Relaxed structures from a DFT study of HfCp(NMe2)3 adsorbed on bare GaN(10-10)

They can include metastable forms and reference structures, such as a clean host or a free molecule. Learned potentials proposed many of the starting structures, and made any amorphous part.

A slab (C11Ga88H23HfN91), relaxed in r2SCAN+rVV10 with the first 88 atoms held:
214
Lattice="14.069 0 0 -4.8031 12.853 0 0 0 33" pbc="T T F"
N 3.445 1.013 5
N 9.403 2.182 5
N 1.293 3.35 5
N 7.251 4.519 5
N -0.86 5.687 5
N 5.099 6.856 5
N 11.057 8.024 5
N 2.946 9.193 5
N 8.905 10.361 5
N 0.794 11.529 5
N 6.753 12.698 5
Ga 12.874 1.059 5.248
Ga 4.763 2.227 5.248
Ga 10.721 3.396 5.248
Ga 2.611 4.564 5.248
Ga 8.569 5.732 5.248
Ga 0.458 6.901 5.248
Ga 6.417 8.069 5.248
Ga -1.694 9.238 5.248
Ga 4.264 10.406 5.248
Ga -3.846 11.575 5.248
Ga 2.112 12.743 5.248
Ga 10.024 0.594 5.796
Ga 1.913 1.762 5.796
Ga 7.872 2.93 5.796
Ga -0.239 4.099 5.796
Ga 5.719 5.267 5.796
Ga -2.392 6.436 5.796
Ga 3.567 7.604 5.796
Ga 9.525 8.773 5.796
Ga 1.415 9.941 5.796
Ga 7.373 11.11 5.796
Ga -0.738 12.278 5.796
N 0.483 0.445 5.881
N 6.441 1.613 5.881
N 12.4 2.782 5.881
N 4.289 3.95 5.881
N 10.247 5.119 5.881
N 2.137 6.287 5.881
N 8.095 7.455 5.881
N -0.016 8.624 5.881
N 5.943 9.793 5.881
N -2.168 10.961 5.881
N 3.791 12.129 5.881
N 10.475 1.009 7.729
N 2.364 2.178 7.729
N 8.323 3.346 7.729
N 0.212 4.514 7.729
N 6.17 5.683 7.729
N -1.94 6.851 7.729
N 4.018 8.02 7.729
N 9.976 9.188 7.729
N 1.866 10.357 7.729
N 7.824 11.525 7.729
N -0.287 12.694 7.729
Ga 5.942 1.153 7.779
Ga 11.9 2.322 7.779
Ga 3.789 3.49 7.779
Ga 9.748 4.659 7.779
Ga 1.637 5.827 7.779
Ga 7.595 6.995 7.779
Ga -0.515 8.164 7.779
Ga 5.443 9.332 7.779
Ga -2.667 10.501 7.779
Ga 3.291 11.669 7.779
Ga 9.249 12.838 7.779
N 7.502 0.431 8.649
Ga 2.98 0.585 8.622
N 13.46 1.599 8.649
Ga 8.939 1.754 8.622
N 5.35 2.768 8.649
Ga 0.828 2.922 8.622
N 11.308 3.936 8.649
Ga 6.787 4.091 8.622
N 3.197 5.104 8.649
Ga -1.324 5.259 8.622
N 9.156 6.273 8.649
Ga 4.634 6.428 8.622
N 1.045 7.441 8.649
Ga 10.592 7.596 8.622
N 7.003 8.61 8.649
Ga 2.482 8.765 8.622
N -1.107 9.778 8.649
Ga 8.44 9.933 8.622
N 4.851 10.947 8.649
Ga 0.33 11.101 8.622
N -3.26 12.115 8.649
Ga 6.288 12.27 8.622
Ga 7.037 0.003 10.507
N 3.446 1.015 10.478
Ga 12.993 1.174 10.507
N 9.397 2.193 10.482
Ga 4.886 2.34 10.508
N 1.293 3.354 10.479
Ga 10.83 3.515 10.516
N 7.25 4.521 10.474
Ga 2.736 4.674 10.509
N -0.873 5.694 10.486
Ga 8.682 5.834 10.496
N 5.11 6.845 10.488
Ga 0.574 7.006 10.506
N 11.061 8.029 10.471
Ga 6.544 8.168 10.513
N 2.95 9.191 10.48
Ga -1.574 9.349 10.504
N 8.909 10.35 10.486
Ga 4.384 10.516 10.502
N 0.797 11.528 10.48
Ga -3.73 11.684 10.507
N 6.754 12.704 10.477
Ga 9.993 0.577 11.34
Ga 1.89 1.741 11.348
Ga -0.268 4.079 11.34
Ga 3.545 7.573 11.341
Ga 1.388 9.912 11.344
Ga 7.347 11.088 11.334
Ga -0.763 12.255 11.346
N 0.46 0.428 11.401
N 6.421 1.591 11.389
N 12.374 2.768 11.399
Ga 7.829 2.921 11.376
N 4.266 3.929 11.399
N 10.209 5.121 11.429
Ga 5.706 5.223 11.386
N 2.114 6.267 11.4
Ga 11.638 6.436 11.377
N 8.094 7.417 11.422
N -0.04 8.6 11.398
Ga 9.522 8.735 11.373
N 5.924 9.771 11.389
N -2.191 10.941 11.398
N 3.773 12.107 11.397
N 10.497 1.03 13.243
N 2.389 2.198 13.246
N 8.332 3.373 13.231
N 0.234 4.534 13.24
N 4.036 8.037 13.246
N 10.001 9.173 13.247
N 1.89 10.369 13.241
N 7.843 11.56 13.233
N -0.263 12.715 13.239
Ga 0.011 0.019 13.331
Ga 5.968 1.205 13.32
Ga 11.923 2.349 13.322
Ga 3.854 3.503 13.334
Ga 9.748 4.682 13.319
N 6.202 5.687 13.263
Ga 1.67 5.846 13.33
N -1.965 6.877 13.25
Ga 7.615 7.002 13.307
Ga -0.505 8.174 13.318
Ga 5.465 9.358 13.304
Ga -2.649 10.516 13.318
Ga 3.315 11.693 13.327
Ga 8.806 1.651 13.844
Ga -1.441 5.167 13.844
Ga 8.335 9.836 13.818
Ga 2.862 0.472 13.87
Ga 0.713 2.813 13.87
Ga 4.521 6.304 13.855
Ga 2.351 8.643 13.867
Ga 0.211 10.992 13.855
Ga 6.16 12.159 13.866
N 7.498 0.425 14.117
N 13.454 1.607 14.137
N 5.372 2.772 14.121
N 11.302 3.953 14.107
N 3.2 5.096 14.13
N 1.031 7.431 14.132
N 7.022 8.618 14.07
N -1.104 9.775 14.115
N 4.851 10.936 14.13
N -3.263 12.108 14.13
Ga 6.744 4.035 14.164
Ga 10.543 7.563 14.18
N 9.107 6.238 14.347
H 9.04 3.129 15.924
N 7.316 4.373 16.079
N 10.748 7.774 16.104
H 6.085 7.974 16.109
H 10.097 9.809 16.07
H 7.507 2.25 16.188
H 10.761 4.165 16.169
H -2.033 6.09 16.179
H -1.195 7.657 16.2
H -2.247 9.593 16.228
C 8.076 3.155 16.439
H 5.567 3.248 16.494
H 5.317 4.984 16.522
Hf 8.737 6.286 16.526
C -3.211 9.179 16.534
C -2.083 7.117 16.551
H 8.287 9.321 16.628
C 6.023 4.197 16.791
C 6.731 7.781 16.95
C 7.924 8.492 17.207
C 10.819 4.238 17.258
H 8.286 3.135 17.514
H 11.87 4.449 17.502
H -2.046 7.057 17.645
H -3.308 9.272 17.62
H 10.593 3.248 17.679
N 9.947 5.262 17.822
H 6.175 4.197 17.875
C 6.57 6.84 17.983
H 5.734 6.181 18.111
C 8.505 7.967 18.389
H 9.426 8.293 18.845
C 7.657 6.946 18.863
C 10.252 5.339 19.241
H 11.34 5.379 19.391
H 9.827 6.215 19.717
H 7.804 6.337 19.74
H 9.894 4.445 19.772

A slab (C11Ga88H23HfN91), relaxed in r2SCAN+rVV10 with the first 88 atoms held:
214
Lattice="14.069 0 0 -4.8031 12.853 0 0 0 33" pbc="T T F"
N 3.445 1.013 5
N 9.403 2.182 5
N 1.293 3.35 5
N 7.251 4.519 5
N -0.86 5.687 5
N 5.099 6.856 5
N 11.057 8.024 5
N 2.946 9.193 5
N 8.905 10.361 5
N 0.794 11.529 5
N 6.753 12.698 5
Ga 12.874 1.059 5.248
Ga 4.763 2.227 5.248
Ga 10.721 3.396 5.248
Ga 2.611 4.564 5.248
Ga 8.569 5.732 5.248
Ga 0.458 6.901 5.248
Ga 6.417 8.069 5.248
Ga -1.694 9.238 5.248
Ga 4.264 10.406 5.248
Ga -3.846 11.575 5.248
Ga 2.112 12.743 5.248
Ga 10.024 0.594 5.796
Ga 1.913 1.762 5.796
Ga 7.872 2.93 5.796
Ga -0.239 4.099 5.796
Ga 5.719 5.267 5.796
Ga -2.392 6.436 5.796
Ga 3.567 7.604 5.796
Ga 9.525 8.773 5.796
Ga 1.415 9.941 5.796
Ga 7.373 11.11 5.796
Ga -0.738 12.278 5.796
N 0.483 0.445 5.881
N 6.441 1.613 5.881
N 12.4 2.782 5.881
N 4.289 3.95 5.881
N 10.247 5.119 5.881
N 2.137 6.287 5.881
N 8.095 7.455 5.881
N -0.016 8.624 5.881
N 5.943 9.793 5.881
N -2.168 10.961 5.881
N 3.791 12.129 5.881
N 10.475 1.009 7.729
N 2.364 2.178 7.729
N 8.323 3.346 7.729
N 0.212 4.514 7.729
N 6.17 5.683 7.729
N -1.94 6.851 7.729
N 4.018 8.02 7.729
N 9.976 9.188 7.729
N 1.866 10.357 7.729
N 7.824 11.525 7.729
N -0.287 12.694 7.729
Ga 5.942 1.153 7.779
Ga 11.9 2.322 7.779
Ga 3.789 3.49 7.779
Ga 9.748 4.659 7.779
Ga 1.637 5.827 7.779
Ga 7.595 6.995 7.779
Ga -0.515 8.164 7.779
Ga 5.443 9.332 7.779
Ga -2.667 10.501 7.779
Ga 3.291 11.669 7.779
Ga 9.249 12.838 7.779
N 7.502 0.431 8.649
Ga 2.98 0.585 8.622
N 13.46 1.599 8.649
Ga 8.939 1.754 8.622
N 5.35 2.768 8.649
Ga 0.828 2.922 8.622
N 11.308 3.936 8.649
Ga 6.787 4.091 8.622
N 3.197 5.104 8.649
Ga -1.324 5.259 8.622
N 9.156 6.273 8.649
Ga 4.634 6.428 8.622
N 1.045 7.441 8.649
Ga 10.592 7.596 8.622
N 7.003 8.61 8.649
Ga 2.482 8.765 8.622
N -1.107 9.778 8.649
Ga 8.44 9.933 8.622
N 4.851 10.947 8.649
Ga 0.33 11.101 8.622
N -3.26 12.115 8.649
Ga 6.288 12.27 8.622
Ga 7.037 0.003 10.507
N 3.446 1.015 10.478
Ga 12.993 1.174 10.507
N 9.397 2.193 10.482
Ga 4.886 2.34 10.508
N 1.294 3.354 10.479
Ga 10.83 3.515 10.516
N 7.25 4.521 10.475
Ga 2.736 4.674 10.509
N -0.873 5.694 10.486
Ga 8.682 5.834 10.496
N 5.111 6.845 10.488
Ga 0.574 7.006 10.506
N 11.061 8.029 10.471
Ga 6.544 8.168 10.513
N 2.95 9.191 10.48
Ga -1.574 9.349 10.504
N 8.91 10.35 10.487
Ga 4.384 10.516 10.502
N 0.797 11.528 10.48
Ga -3.73 11.684 10.507
N 6.754 12.704 10.477
Ga 9.994 0.577 11.34
Ga 1.89 1.741 11.348
Ga -0.267 4.079 11.34
Ga 3.545 7.573 11.341
Ga 1.388 9.912 11.344
Ga 7.347 11.088 11.335
Ga -0.763 12.255 11.346
N 0.461 0.428 11.401
N 6.421 1.591 11.389
N 12.374 2.768 11.399
Ga 7.829 2.921 11.377
N 4.266 3.929 11.399
N 10.209 5.121 11.429
Ga 5.706 5.223 11.386
N 2.114 6.267 11.4
Ga 11.638 6.436 11.377
N 8.094 7.417 11.422
N -0.039 8.6 11.398
Ga 9.522 8.735 11.374
N 5.925 9.771 11.389
N -2.191 10.941 11.399
N 3.774 12.107 11.397
N 10.497 1.03 13.243
N 2.39 2.198 13.246
N 8.332 3.374 13.233
N 0.235 4.534 13.24
N -1.964 6.876 13.249
N 4.037 8.037 13.246
N 10.001 9.172 13.25
N 1.89 10.369 13.241
N 7.843 11.56 13.234
N -0.262 12.715 13.239
Ga 0.011 0.019 13.331
Ga 5.968 1.205 13.32
Ga 11.923 2.349 13.322
Ga 3.854 3.503 13.334
Ga 9.748 4.683 13.319
N 6.202 5.688 13.262
Ga 1.67 5.845 13.33
Ga 7.616 7.002 13.307
Ga -0.504 8.174 13.317
Ga 5.465 9.358 13.304
Ga -2.649 10.516 13.319
Ga 3.316 11.693 13.327
Ga 8.806 1.651 13.845
Ga -1.44 5.167 13.843
Ga 8.335 9.836 13.821
Ga 2.863 0.472 13.87
Ga 0.713 2.812 13.87
Ga 4.521 6.305 13.855
Ga 2.352 8.643 13.867
Ga 0.211 10.992 13.855
Ga 6.161 12.159 13.867
N 7.499 0.425 14.118
N 13.454 1.607 14.137
N 5.372 2.772 14.121
N 11.302 3.953 14.105
N 3.201 5.096 14.13
N 1.031 7.431 14.132
N 7.022 8.618 14.07
N -1.103 9.775 14.114
N 4.851 10.936 14.13
N -3.263 12.108 14.131
Ga 6.744 4.036 14.163
Ga 10.545 7.562 14.181
N 9.107 6.238 14.348
H 9.011 3.112 15.939
N 7.304 4.381 16.08
N 10.759 7.763 16.106
H 6.111 8.015 16.112
H 10.134 9.807 16.073
H 7.466 2.256 16.2
H 10.742 4.151 16.161
H -2.042 6.064 16.175
H -1.185 7.621 16.195
H -2.214 9.567 16.246
C 8.045 3.155 16.451
H 5.535 3.281 16.483
H 5.31 5.021 16.506
Hf 8.737 6.286 16.527
C -2.079 7.091 16.548
C -3.187 9.165 16.542
H 8.33 9.327 16.65
C 6.002 4.224 16.782
C 6.751 7.807 16.955
C 7.953 8.499 17.221
C 10.802 4.219 17.251
H 8.251 3.138 17.526
H 11.855 4.42 17.492
H -2.04 7.029 17.642
H -3.292 9.255 17.628
H 10.567 3.23 17.668
N 9.94 5.249 17.819
H 6.146 4.226 17.867
C 6.574 6.86 17.979
H 5.727 6.213 18.099
C 8.524 7.957 18.4
C 7.661 6.943 18.863
H 9.448 8.265 18.86
C 10.248 5.318 19.238
H 11.335 5.359 19.385
H 9.821 6.189 19.721
H 7.795 6.325 19.735
H 9.893 4.42 19.765

A slab (C11Ga88H23HfN91), relaxed in r2SCAN+rVV10 with the first 88 atoms held:
214
Lattice="14.069 0 0 -4.8031 12.853 0 0 0 33" pbc="T T F"
N 3.445 1.013 5
N 9.403 2.182 5
N 1.293 3.35 5
N 7.251 4.519 5
N -0.86 5.687 5
N 5.099 6.856 5
N 11.057 8.024 5
N 2.946 9.193 5
N 8.905 10.361 5
N 0.794 11.529 5
N 6.753 12.698 5
Ga 12.874 1.059 5.248
Ga 4.763 2.227 5.248
Ga 10.721 3.396 5.248
Ga 2.611 4.564 5.248
Ga 8.569 5.732 5.248
Ga 0.458 6.901 5.248
Ga 6.417 8.069 5.248
Ga -1.694 9.238 5.248
Ga 4.264 10.406 5.248
Ga -3.846 11.575 5.248
Ga 2.112 12.743 5.248
Ga 10.024 0.594 5.796
Ga 1.913 1.762 5.796
Ga 7.872 2.93 5.796
Ga -0.239 4.099 5.796
Ga 5.719 5.267 5.796
Ga -2.392 6.436 5.796
Ga 3.567 7.604 5.796
Ga 9.525 8.773 5.796
Ga 1.415 9.941 5.796
Ga 7.373 11.11 5.796
Ga -0.738 12.278 5.796
N 0.483 0.445 5.881
N 6.441 1.613 5.881
N 12.4 2.782 5.881
N 4.289 3.95 5.881
N 10.247 5.119 5.881
N 2.137 6.287 5.881
N 8.095 7.455 5.881
N -0.016 8.624 5.881
N 5.943 9.793 5.881
N -2.168 10.961 5.881
N 3.791 12.129 5.881
N 10.475 1.009 7.729
N 2.364 2.178 7.729
N 8.323 3.346 7.729
N 0.212 4.514 7.729
N 6.17 5.683 7.729
N -1.94 6.851 7.729
N 4.018 8.02 7.729
N 9.976 9.188 7.729
N 1.866 10.357 7.729
N 7.824 11.525 7.729
N -0.287 12.694 7.729
Ga 5.942 1.153 7.779
Ga 11.9 2.322 7.779
Ga 3.789 3.49 7.779
Ga 9.748 4.659 7.779
Ga 1.637 5.827 7.779
Ga 7.595 6.995 7.779
Ga -0.515 8.164 7.779
Ga 5.443 9.332 7.779
Ga -2.667 10.501 7.779
Ga 3.291 11.669 7.779
Ga 9.249 12.838 7.779
N 7.502 0.431 8.649
Ga 2.98 0.585 8.622
N 13.46 1.599 8.649
Ga 8.939 1.754 8.622
N 5.35 2.768 8.649
Ga 0.828 2.922 8.622
N 11.308 3.936 8.649
Ga 6.787 4.091 8.622
N 3.197 5.104 8.649
Ga -1.324 5.259 8.622
N 9.156 6.273 8.649
Ga 4.634 6.428 8.622
N 1.045 7.441 8.649
Ga 10.592 7.596 8.622
N 7.003 8.61 8.649
Ga 2.482 8.765 8.622
N -1.107 9.778 8.649
Ga 8.44 9.933 8.622
N 4.851 10.947 8.649
Ga 0.33 11.101 8.622
N -3.26 12.115 8.649
Ga 6.288 12.27 8.622
N 3.436 1.016 10.478
Ga 12.975 1.184 10.526
N 9.408 2.181 10.467
Ga 4.879 2.335 10.503
N 1.282 3.355 10.48
Ga 10.839 3.494 10.489
N 7.257 4.511 10.475
Ga 2.73 4.67 10.504
N -0.864 5.698 10.48
Ga 8.683 5.836 10.493
N 5.117 6.849 10.486
Ga 0.579 7.009 10.502
N 11.059 8.025 10.478
Ga 6.556 8.171 10.523
N 2.959 9.191 10.479
Ga -1.582 9.352 10.501
N 8.903 10.354 10.487
Ga 4.396 10.518 10.511
N 0.793 11.528 10.477
Ga -3.739 11.69 10.51
N 6.741 12.713 10.49
Ga 2.236 12.847 10.506
Ga 1.877 1.741 11.343
Ga 7.841 2.874 11.35
Ga 3.555 7.577 11.343
Ga 1.394 9.915 11.338
Ga 7.343 11.097 11.343
Ga -0.769 12.254 11.34
N 0.446 0.434 11.413
Ga 9.982 0.594 11.395
N 6.406 1.581 11.378
N 4.266 3.93 11.401
Ga -0.278 4.092 11.359
N 10.246 5.105 11.366
Ga 5.706 5.23 11.356
N 2.124 6.269 11.389
Ga -2.403 6.436 11.391
N 8.097 7.41 11.444
N -0.037 8.61 11.381
Ga 9.515 8.741 11.37
N 5.934 9.764 11.409
N -2.2 10.944 11.399
N 3.777 12.106 11.394
N 12.352 2.787 11.455
N 2.375 2.194 13.244
N 8.336 3.326 13.176
N 0.238 4.528 13.218
Ga 9.752 4.641 13.169
N -1.939 6.893 13.249
N 4.056 8.027 13.249
N 1.894 10.366 13.23
N 7.831 11.56 13.247
N -0.284 12.708 13.229
Ga 14.053 0.033 13.346
N 10.46 1.064 13.282
Ga 5.975 1.157 13.308
Ga 3.819 3.503 13.328
N 6.217 5.68 13.275
Ga 1.678 5.843 13.304
Ga -0.494 8.197 13.288
N 9.989 9.209 13.252
Ga 5.487 9.345 13.339
Ga -2.65 10.538 13.325
Ga 3.317 11.706 13.32
Ga 11.876 2.392 13.384
Ga 7.669 6.973 13.367
Ga 2.852 0.471 13.871
Ga 0.702 2.816 13.863
Ga 6.683 3.929 13.886
Ga 4.529 6.3 13.874
Ga 2.369 8.647 13.852
Ga 8.314 9.841 13.851
Ga 0.225 11 13.859
Ga 6.147 12.188 13.868
N 7.466 0.398 14.109
N 5.337 2.738 14.118
N 3.199 5.096 14.133
Ga -1.294 5.273 14.058
N 1.044 7.437 14.087
Ga 10.528 7.581 14.089
N 7.033 8.582 14.146
N -1.101 9.787 14.116
N 4.858 10.939 14.123
N -3.283 12.122 14.143
N 13.425 1.63 14.164
Ga 8.799 1.678 14.155
N 9.233 6.162 14.203
N 11.249 4.053 14.275
H 8.546 4.47 15.468
H 10.381 2.325 15.87
Hf 10.603 5.322 16.011
N -1.208 5.432 16.013
H 8.433 8.067 16.013
C 9.311 2.381 16.072
H -0.668 7.471 16.149
N 10.55 7.574 16.112
H -1.901 8.951 16.116
H -1.179 3.302 16.173
C 8.61 3.668 16.21
H 0.402 4.092 16.346
C -0.673 4.181 16.575
H 0.563 6.357 16.685
C -0.516 6.539 16.68
C 9.165 7.577 16.661
C -2.785 8.711 16.702
H -3.42 9.605 16.672
H 8.759 6.559 16.828
C 8.719 1.527 17.062
C 7.586 3.487 17.137
H 9.059 0.523 17.279
H 6.811 4.21 17.359
H 9.166 8.052 17.642
C 7.659 2.176 17.66
H -0.772 4.188 17.665
H -0.87 6.631 17.713
H -2.505 8.527 17.744
H 11.063 2.93 17.89
N 10.714 5.015 18.031
H 6.981 1.753 18.387
C 10.825 3.694 18.628
H 10.58 7.005 18.721
H 9.887 3.398 19.116
C 10.513 5.985 19.088
H 11.618 3.68 19.388
H 9.535 5.859 19.58
H 11.28 5.869 19.866

A slab (C11Ga88H23HfN91), relaxed in r2SCAN+rVV10 with the first 88 atoms held:
214
Lattice="14.069 0 0 -4.8031 12.853 0 0 0 33" pbc="T T F"
N 3.445 1.013 5
N 9.403 2.182 5
N 1.293 3.35 5
N 7.251 4.519 5
N -0.86 5.687 5
N 5.099 6.856 5
N 11.057 8.024 5
N 2.946 9.193 5
N 8.905 10.361 5
N 0.794 11.529 5
N 6.753 12.698 5
Ga 12.874 1.059 5.248
Ga 4.763 2.227 5.248
Ga 10.721 3.396 5.248
Ga 2.611 4.564 5.248
Ga 8.569 5.732 5.248
Ga 0.458 6.901 5.248
Ga 6.417 8.069 5.248
Ga -1.694 9.238 5.248
Ga 4.264 10.406 5.248
Ga -3.846 11.575 5.248
Ga 2.112 12.743 5.248
Ga 10.024 0.594 5.796
Ga 1.913 1.762 5.796
Ga 7.872 2.93 5.796
Ga -0.239 4.099 5.796
Ga 5.719 5.267 5.796
Ga -2.392 6.436 5.796
Ga 3.567 7.604 5.796
Ga 9.525 8.773 5.796
Ga 1.415 9.941 5.796
Ga 7.373 11.11 5.796
Ga -0.738 12.278 5.796
N 0.483 0.445 5.881
N 6.441 1.613 5.881
N 12.4 2.782 5.881
N 4.289 3.95 5.881
N 10.247 5.119 5.881
N 2.137 6.287 5.881
N 8.095 7.455 5.881
N -0.016 8.624 5.881
N 5.943 9.793 5.881
N -2.168 10.961 5.881
N 3.791 12.129 5.881
N 10.475 1.009 7.729
N 2.364 2.178 7.729
N 8.323 3.346 7.729
N 0.212 4.514 7.729
N 6.17 5.683 7.729
N -1.94 6.851 7.729
N 4.018 8.02 7.729
N 9.976 9.188 7.729
N 1.866 10.357 7.729
N 7.824 11.525 7.729
N -0.287 12.694 7.729
Ga 5.942 1.153 7.779
Ga 11.9 2.322 7.779
Ga 3.789 3.49 7.779
Ga 9.748 4.659 7.779
Ga 1.637 5.827 7.779
Ga 7.595 6.995 7.779
Ga -0.515 8.164 7.779
Ga 5.443 9.332 7.779
Ga -2.667 10.501 7.779
Ga 3.291 11.669 7.779
Ga 9.249 12.838 7.779
N 7.502 0.431 8.649
Ga 2.98 0.585 8.622
N 13.46 1.599 8.649
Ga 8.939 1.754 8.622
N 5.35 2.768 8.649
Ga 0.828 2.922 8.622
N 11.308 3.936 8.649
Ga 6.787 4.091 8.622
N 3.197 5.104 8.649
Ga -1.324 5.259 8.622
N 9.156 6.273 8.649
Ga 4.634 6.428 8.622
N 1.045 7.441 8.649
Ga 10.592 7.596 8.622
N 7.003 8.61 8.649
Ga 2.482 8.765 8.622
N -1.107 9.778 8.649
Ga 8.44 9.933 8.622
N 4.851 10.947 8.649
Ga 0.33 11.101 8.622
N -3.26 12.115 8.649
Ga 6.288 12.27 8.622
Ga 7.046 0.008 10.518
N 3.441 1.011 10.481
Ga 12.984 1.168 10.51
N 9.391 2.191 10.494
Ga 4.885 2.328 10.508
N 1.28 3.351 10.486
Ga 10.827 3.514 10.521
N 7.256 4.519 10.468
Ga 2.721 4.667 10.507
N -0.868 5.688 10.476
Ga 8.695 5.824 10.477
N 5.097 6.854 10.469
Ga 0.571 7.006 10.503
N 11.059 8.034 10.469
Ga 6.523 8.178 10.48
N 2.959 9.198 10.48
Ga -1.572 9.348 10.501
N 8.914 10.357 10.483
Ga 4.404 10.513 10.524
N 0.802 11.536 10.481
Ga -3.729 11.688 10.506
N 6.754 12.682 10.492
Ga 5.677 5.207 11.324
N 8.102 7.457 11.33
Ga 3.537 7.576 11.335
Ga 1.397 9.923 11.345
N 0.451 0.424 11.405
Ga 9.999 0.574 11.354
N 6.424 1.596 11.408
Ga 1.881 1.738 11.352
N 12.365 2.764 11.408
Ga 7.831 2.93 11.399
N 4.251 3.914 11.388
Ga -0.281 4.08 11.357
N 10.204 5.119 11.433
N 2.11 6.266 11.4
Ga 11.641 6.43 11.356
N -0.027 8.61 11.39
Ga 9.54 8.773 11.397
N 5.946 9.741 11.449
N -2.187 10.942 11.394
Ga 7.372 11.07 11.383
N 3.781 12.101 11.415
Ga -0.759 12.258 11.352
N 6.173 5.706 13.14
Ga 7.616 6.971 13.087
N 2.385 2.201 13.248
N -1.93 6.862 13.188
N 4.037 8.044 13.246
N -0.254 12.728 13.25
N 10.491 1.023 13.259
Ga 11.908 2.357 13.338
N 8.322 3.409 13.28
Ga 3.851 3.5 13.336
N 0.211 4.532 13.265
Ga 1.654 5.838 13.328
Ga -0.496 8.18 13.297
N 9.989 9.174 13.267
N 1.892 10.377 13.252
Ga -2.656 10.514 13.307
N 7.835 11.492 13.268
Ga 3.334 11.687 13.348
Ga 9.255 12.848 13.331
Ga 5.979 1.225 13.353
Ga 9.755 4.711 13.356
Ga 5.495 9.317 13.358
Ga 4.509 6.3 13.802
Ga 2.861 0.475 13.864
Ga 8.813 1.679 13.881
Ga 0.7 2.803 13.872
Ga -1.465 5.171 13.915
Ga 2.35 8.647 13.869
Ga 0.207 10.998 13.862
Ga 6.172 12.154 13.882
N 7.518 0.434 14.13
N 13.443 1.592 14.134
N 11.278 3.944 14.147
Ga 6.709 4.114 14.142
N 3.195 5.098 14.113
N 1.032 7.434 14.13
Ga 10.623 7.559 14.142
N -1.109 9.776 14.114
Ga 8.427 9.876 14.149
N -3.262 12.113 14.109
N 5.381 2.804 14.15
N 9.103 6.357 14.222
N 4.873 10.908 14.159
N 7.025 8.425 14.252
H -0.799 6.663 15.837
Hf 7.946 7.318 15.835
N 7.079 5.062 15.885
H -2.327 8.749 16.028
H 9.055 4.296 16.12
N 8.564 9.849 16.067
H 5.021 5.538 16.22
C -2.718 7.746 16.169
H 6.455 10.118 16.198
H -3.42 10.252 16.176
C -1.8 6.646 16.269
H 5.381 8.153 16.535
H 7.41 11.578 16.511
H 7.754 3.171 16.599
H 5.456 3.885 16.612
C 8.072 4.225 16.591
C 5.817 4.919 16.645
H 9.629 11.588 16.634
C 7.375 10.484 16.65
C 9.725 10.498 16.688
C 11.728 5.668 17.088
C 10.248 7.414 17.067
H 12.162 4.702 17.302
H 9.592 8.153 17.517
H 8.16 4.532 17.639
C 10.501 6.147 17.593
C 5.67 7.963 17.578
H 5.962 5.222 17.684
N 7.054 7.517 17.677
H 9.811 10.218 17.746
H 7.335 10.299 17.73
H 4.971 7.216 17.978
H 5.506 8.901 18.125
H 9.879 5.612 18.295
C 7.387 7.236 19.052
H 8.434 6.949 19.155
H 6.77 6.428 19.475
H 7.224 8.121 19.686
